DFT results

When substitutional Sb on the Si site in Ba₂CuSi₂O₇ [#113] (1 in 8) is calculated with PBEsol+U+D3(BJ), the total magnetization of the cell is 3 Bohr magnetons and the largest local magnetic moment (spin contribution) is 0.655 Bohr magnetons.
We ran LDA+U on substitutional Re on the Si site in zinc silicate (Zn₂SiO₄) [#122] (1 in 4) and found that its total magnetization of the cell is 1.073 Bohr magnetons and its largest local magnetic moment (spin contribution) is 0.783 Bohr magnetons.
When substitutional Br on the Fe site (site 1 of 2) in iron disilicide (FeSi₂) [#64] (6.25% Br) is calculated with r²SCAN, the total magnetization of the cell is 1 Bohr magnetons and the largest local magnetic moment (spin contribution) is 0.643 Bohr magnetons.
When S substituting for F (site 2 of 3) in FrY2F7 [Cmmm] (1 in 21) is calculated with r²SCAN+D3(BJ), the total magnetization of the cell is 1 Bohr magnetons and the largest local magnetic moment (spin contribution) is 0.769 Bohr magnetons.
We ran vdW-DF2 on substitutional Sc on the W site (5-fold site) in La₂W₂O₉ [#2] (1 in 4) and found that its total magnetization of the cell is 3 Bohr magnetons and its largest local magnetic moment (spin contribution) is 0.705 Bohr magnetons.
We ran r²SCAN on substitutional N on the S site in Cs₄SSe [#166] (1 in 4) and found that its total magnetization of the cell is 1 Bohr magnetons.
When the neutral H interstitial in RbBeF₃ [#19] (40-atom cell) is calculated with r²SCAN+rVV10, the total magnetization of the cell is 1 Bohr magnetons and the largest local magnetic moment (spin contribution) is 0.775 Bohr magnetons.
When substitutional P on the vanadium site in zircon-type neodymium vanadate (1 in 6) is calculated with HSE06, the total magnetization of the cell is 18 Bohr magnetons and the largest local magnetic moment (spin contribution) is 2.900 Bohr magnetons.
When substitutional Na on the Sr site (4-fold site) in strontium hafnate (SrHfO₃) [#63] (25% Na) is calculated with r²SCAN, the total magnetization of the cell is 1 Bohr magnetons and the largest local magnetic moment (spin contribution) is 0.141 Bohr magnetons.
When substitutional Co on the Ni site in Ba₃NiO₄ [#167] (1 in 4) is calculated with PBEsol, the total magnetization of the cell is 9 Bohr magnetons and the largest local magnetic moment (spin contribution) is 2.185 Bohr magnetons.
When substitutional Nb on the Ta site in Ta₂VO₆ [#136] (1 in 8) is calculated with r²SCAN (remark: not the ground state), the total magnetization of the cell is 12 Bohr magnetons and the largest local magnetic moment (spin contribution) is 2.201 Bohr magnetons.
We ran HISS on a neutral Ga vacancy (site 1 of 7) in InGa7Te2Se6 [P1] (32-atom cell) (remark: doubtful) and found that its total magnetization of the cell is 0.500 Bohr magnetons and its largest local magnetic moment (spin contribution) is 0.073 Bohr magnetons.
When Li substituting for Al (15-fold site) in Fe3Al2Si3 [P-1] (1 in 8) is calculated with AK13 (remark: doubtful: the moment doesn't fit the electron count, so bands are partly filled on this k-mesh), the total magnetization of the cell is 1.713 Bohr magnetons and the largest local magnetic moment (spin contribution) is 1.070 Bohr magnetons.
We ran PBEsol on substitutional Ge on the Ga site in In₃GaSb₄ [#115] (1 in 4) (remark: doubtful) and found that its total magnetization of the cell is 0.243 Bohr magnetons and its largest local magnetic moment (spin contribution) is 0.031 Bohr magnetons.
We ran rVV10 on substitutional Cr on the Sb site in rhombohedral antimony tritelluride [#166] (1 in 14) and found that its total magnetization of the cell is 3 Bohr magnetons and its largest local magnetic moment (spin contribution) is 3.062 Bohr magnetons.
When substitutional Sr on the Rb site in RbNbOBr₄ [#5] (1 in 4) is calculated with rVV10, the total magnetization of the cell is 0.999 Bohr magnetons and the largest local magnetic moment (spin contribution) is 0.220 Bohr magnetons.
When substitutional Fe on the Ir site (next to 6 Sn and 3 U) in UIrSn [#189] (11.1% Fe) is calculated with r²SCAN (remark: doubtful: a reported test of magnetic order or of stability may not show what is said of it), the total magnetization of the cell is 18.84 Bohr magnetons.
We ran PBEsol on Ir substituting for Ge in ZrGeO4 [C2/c] (1 in 4) and found that its total magnetization of the cell is 1 Bohr magnetons and its largest local magnetic moment (spin contribution) is 0.621 Bohr magnetons.
We ran PBEsol on the neutral P vacancy (next to 1 Al and 3 In) in In₄Ga₃AlP₈ [#8] (32-atom cell) (remark: doubtful: the moment doesn't fit the electron count, so bands are partly filled on this k-mesh) and found that its total magnetization of the cell is 0.556 Bohr magnetons and its largest local magnetic moment (spin contribution) is 0.045 Bohr magnetons.
When substitutional Lu on the Sn site in tin(IV) sulfide (SnS₂) [#141] (1 in 8) is calculated with PBEsol (remark: doubtful), the total magnetization of the cell is 0.270 Bohr magnetons and the largest local magnetic moment (spin contribution) is 0.023 Bohr magnetons.
When substitutional Bi on the S site (site 1 of 3) in BeLa₃AlS₇ [#173] (1 in 28) is calculated with OFR2, the total magnetization of the cell is 1 Bohr magnetons and the largest local magnetic moment (spin contribution) is 0.321 Bohr magnetons.
When substitutional W on the Ti site in TiCoNiGa [#216] (1 in 8) is calculated with PBEsol (remark: doubtful: two programs disagree under PBEsol), the total magnetization of the cell is 2.129 Bohr magnetons.
When substitutional As on the Te site (site 6 of 6) in Cd₃HgZn₂Te₆ [#156] (4.17% As) is calculated with HSE06 (remark: doubtful), the total magnetization of the cell is 0.000 Bohr magnetons and the largest local magnetic moment (spin contribution) is 0.000 Bohr magnetons.
When the neutral Mg vacancy (site 1 of 2) in Mg₂Sn₃ZnO₆ [#6] (24-atom cell) is calculated with rev-vdW-DF2 (remark: doubtful), the total magnetization of the cell is 0.356 Bohr magnetons and the largest local magnetic moment (spin contribution) is 0.024 Bohr magnetons.